Simulation summary

## orthorhombic GeClBr (space group Pnma, #62), on the lattice of GeClI
rVV10 results
calculated smallest direct gap: 2.597 eV